First-principles data

formula, symmetry, system, measured, functional, remark, result
ordered CaSnAs₀.₅P₀.₅, P4mm, -, -, HSE, -, density of states within about 0.2 eV of the Fermi level 0.201 states/eV per atom
BeTl₂GeTe₄ (001), I4̄2m, 16.4 Å thick film, -, HSE, -, surface energy 0.5 J/m²
rock-salt SnTe, -, "Ru dopant on a Sn site, 1 in every 16 substituted", -, HSE, -, substitution energy 1.4 eV
ordered Hg₀.₆Zn₀.₄Te, Cm, "Bi dopant on a Te site (site 4 of 5), 1 in every 15 substituted", -, SOGGA, -, theoretical gap between filled and empty levels 0.000 eV
InGaSb2, Pmn21, "Hg substituting for In (site 2 of 2), 1 in 8", -, r²SCAN, doubtful, substitution energy 0.9 eV
Ba₂CuSi₂O₇, P4̄2₁m, -, -, r2SCAN0, -, net magnetic moment 0.1 μB per atom
Sc₂C₃N₆, R3̄c, "Pb dopant on a Sc site, 1 in every 8 substituted", -, TASK, -, net spin moment of the cell 1 μB; largest spin moment on one atom 0.189 μB
ordered Ta₁.₅Nb₁.₅Pt, R32, "neutral missing Nb atom, 32 atoms per supercell, pure elements as reference", -, OFR2, doubtful: it includes the strain energy of another functional's geometry, formation energy 2.5 eV
NbSn4S6Se4, P3m1, "Br substituting for S (site 2 of 6), 1 in 24", -, r2SCAN+D3(BJ), -, lattice constant a 3.677 Å; lattice constant c 30.37 Å; mean distance from the doped site to its 3 nearest neighbours 2.838 Å; change in volume per atom 0.944 %
CsAg₃Se₂ (100), C2/m, 15.2 Å thick film, -, HSE, -, surface energy 0.4 J/m²
MgSiO₃ post-perovskite, Cmcm, "Sn dopant on a Si site, 1 in every 12 substituted", "undoped MgSiO3 (enstatite, Pbca): band gap 8.8 eV (300 K, normal-incidence specular reflectance)", HISS, -, theoretical widest gap near the Fermi level 7.691 eV; theoretical gap between filled and empty levels 7.691 eV
Pb₂CdS₃ (001), Immm, 6.1 Å thick film, -, r²SCAN, -, mean distance to the nearest neighbour 2.759 Å; distance between the film's outermost nuclei 3.925 Å; shortest distance between two atoms 2.695 Å
KNaRu2O6, C2/c, -, -, HISS, not the ground state, theoretical widest gap near the Fermi level 3.299 eV; theoretical gap between filled and empty levels 3.299 eV; largest spin moment on one atom 0.503 μB
Fe₃Ir₈ (100), C2/m, 12.2 Å thick film, -, HSE, doubtful: it includes the strain energy of another functional's geometry, surface energy 3.2 J/m²
Ga3As2Sb, Cmc21, "(110) surface, 12.1 Å film", -, r²SCAN, -, electron affinity 3.8 eV
Ba₂CuH₆, I4/mmm, -, -, r²SCAN, -, theoretical band gap 0.0 eV